According to PBEsol, the band of the umbrella of CH3 bonded to Si (2 modes per cell) at the reacting site after the step O-H* + SiMe3(OMe) → O-SiMe2(OMe)* + CH4 on OH-terminated amorphous SiO2 (4.1 OH nm⁻²) (1.5 nm² supercell) (remark: not checked against measurements; one small patch, and a learned potential made the glass; the product may have lower forms; rough, from few k-points) has an in-plane infrared intensity I_x + I_y per cell of 65 km/mol. According to r2SCAN+rVV10, the band of the bend of CH bonded to two C and Hf (mixed with the C-C stretch of CH bonded to two C and Hf; the 4th highest in wavenumber of 6 such; 2 modes per cell) at the reacting site after the step Si-H* + Hf(MeCp)2Me(OMe) → Si-Hf(MeCp)2(OMe)* + CH4 on Si(100)-(2×1):H with one H bonded to each Si of every dimer (1.2 nm² supercell) (remark: not checked against measurements; the product may have lower forms) has an infrared intensity I_⊥ (per cell, field perpendicular to the surface plane) of 1.2 km/mol. According to rev-vdW-DF2, the band of the O-H stretch of hydrogen-bonded OH bonded to two Hf (the higher in wavenumber of 2 such; one mode per cell) at the reacting site after the step O-H* + (O)2HfCl2* → (O)3HfCl* + HCl (earlier: HfCl4 binds at O-H and loses Cl as HCl, then the grafted group loses Cl as HCl to another O-H; one surface proton had also moved) on hydroxylated m-HfO2(001) with 7.6 bridging OH/nm² (1.1 nm² supercell) (remark: not checked against measurements; the product may have lower forms) has an infrared intensity I_⊥ (per cell, field perpendicular to the surface plane) of 3.5 km/mol. According to PBEsol, the band of the O-H stretch of OH bonded to Ga and In (one mode per cell) at the reacting site after the step O-HfCl3* + H2O → O-HfCl2(OH)* + HCl (earlier: HfCl4 binds at O-H and loses Cl as HCl) on OH-terminated amorphous InGaZnO4 (6.9 OH nm⁻²) (1.2 nm² supercell) (remark: not checked against measurements; one small patch, and a learned potential made the glass; other bonds also changed, which the equation doesn't show; the product may have lower forms) has an infrared intensity I_⊥ (per cell, field perpendicular to the surface plane) of 21 km/mol.